Ir2ZnGa2 (P4/mbm) | r²SCAN | ε″ (interband, 0.5 eV): 61 | ε″ (interband, 0.75 eV): 41 | ε″ (interband, 1 eV): 22 | ε″ (interband, 1.25 eV): 16 | ε″ (interband, 1.5 eV): 19 | ε″ (interband, 2 eV): 14
NiGeTe (P21/c) | r²SCAN | ΔH_f: -0.2 eV/atom
CeNpN3 (Pnma) | r²SCAN | ΔH_f: -1.5 eV/atom
CaSiO3 (P21/c) | r²SCAN | Si 3p orbital occupancy per atom: 0.9 | Si 3p-band center vs. VBM (occupied states): -4.13 eV | O 2p orbital occupancy per atom: 5.2 | O 2p-band center vs. VBM (occupied states): -2.27 eV
Nb3P (P42/n) | r²SCAN | 4d-projected local density of states at the Fermi level per eV per niobium atom: 0.72 | 3p-projected local density of states at the Fermi level per eV per phosphorus atom: 0.097
Sr2Eu2P2O (I4/mmm) | r2SCAN+rVV10 | average Sr Bader charge: 1.42 e | average Eu Bader charge: 1.34 e | average P Bader charge: -2.03 e | average O Bader charge: -1.46 e
Mg2Al17 (R-3m) | r²SCAN | width of the energy range where the principal components of Re ε differ in sign: 0.00 eV | mean interband ε″ (800–2500 nm): 96
Sc5GeTe5 (C2/m) | r2SCAN+rVV10 | Te 5s orbital occupancy per atom: 1.7 | occupied Te 5s band center relative to the Fermi level: -11.95 eV | Te 5p orbital occupancy per atom: 4.7 | occupied Te 5p band center relative to the Fermi level: -3.57 eV
CaMg2Ga2 (I4/mmm) | r²SCAN | V_zz(Ca): 1.11 ×10²¹ V/m² | Ca quadrupolar asymmetry parameter η_Q: 0.00 | unsigned quadrupole coupling constant (QCC) of Ca: 1.09 MHz | highest ν_NQR(Ca): 0.235 MHz | V_zz(Mg): -0.62 ×10²¹ V/m² | Mg quadrupolar asymmetry parameter η_Q: 0.00
YbFeGe (C2/m) | r²SCAN | second-order elastic constant C44: 52.3 GPa | second-order elastic constant C55: 21.7 GPa | second-order elastic constant C66: 26.2 GPa | second-order elastic constant C15: 6.0 GPa | second-order elastic constant C25: 10.5 GPa | second-order elastic constant C35: -4.6 GPa
Cs2Al2ZrMo6O24 (P-1) | r²SCAN | unsigned quadrupole coupling constant (QCC) of Zr: 6.63 MHz | highest ν_NQR(Zr): 1.96 MHz
Y3Sn4 (Cmcm) | r²SCAN | real permittivity ε′ at 633 nm: 2.1 | imaginary permittivity ε″ at 633 nm: 19
Ti4WIr3 (I4/mmm) | r²SCAN (remark: metallic, and in good metals electrons carry most of the heat) | carrier thermal conductivity at 300 K according to the Wiedemann–Franz law: 22 W/(m K) | bulk/shear modulus ratio: 2.79 | longitudinal sound velocity: 5.13 km s⁻¹ | v_t: 2.53 km s⁻¹ | average sound speed v_avg: 2.84 km s⁻¹ | T_D: 342 K | theoretical minimum κ_L: 0.93 W/(m K)
Mg14CoMnO16 (Pmmm) | r²SCAN | antiferromagnetic-to-paramagnetic transition temperature: 138 K | mean-field critical temperature: 324 K | Weiss constant θ: -288 K | width of the magnon spectrum: 62 meV | speed of the fastest magnons: 19 km s⁻¹
Na2MgZnSb2 (Ibam) | r2SCAN+rVV10 | Zn 3d orbital occupancy per atom: 10 | Zn 3d-band center vs. VBM (occupied states): -7.32 eV | Sb 5s orbital occupancy per atom: 1.8 | Sb 5s-band center vs. VBM (occupied states): -9.05 eV | Sb 5p orbital occupancy per atom: 4.7 | Sb 5p-band center vs. VBM (occupied states): -2.12 eV
TlEuPS4 (Pnma) | r2SCAN+U | mean Eu spin moment together with the spin it induces in its surroundings: 6.98 μB